compound & symmetry & functional & ΔE_f [eV/atom] \\
\hline
CsCa4P2As & P4/mmm & DFT-r2SCAN & -1.09 \\